Computed values

Crystal, Symmetry, Functional, Result
YSe2, "P4/nmm, No. 129", DFT-r2SCAN, reflectivity at 450 nm 18 %; reflectivity at 550 nm 26 %; reflectivity at 633 nm 49 %; reflectivity at 650 nm 53 %
C16H16N4O3, "P-1, No. 2", DFT-HSE06, calculated smallest direct gap 2.66 eV; bandgap calculated with spin–orbit coupling (SOC) 2.66 eV
Li4Sc3PuS8, "R-3m, No. 166", DFT-r2SCAN, 3d orbital population per Sc atom (occupied states) 1.6; 6d orbital population per Pu atom (occupied states) 2.3; 5f orbital population per Pu atom (occupied states) 5.3; VBM-referenced center of mass of the occupied Pu 5f partial DOS -0.66 eV; 3p orbital population per S atom (occupied states) 4.9; VBM-referenced center of mass of the occupied S 3p partial DOS -3.28 eV
C19H15OP, "P-1, No. 2", r2SCAN+rVV10, mh at 14° to the (100) plane normal 12 m₀; hole effective mass at 13° from [011] 24 m₀